Simulation summary

Formula, System, Method, H–H distance of the bond being formed [Å], MBO of the forming H–H bond
transition state of the gas-phase reaction MoH2Cp2 + Si(NH2)4 → MoH(NHSi(NH2)3)Cp2 + H2, singlet path; second reactant: a molecular model of an amino group; surface modeled: silicon nitride, ωB97X-D3(BJ), 1.53, 0.23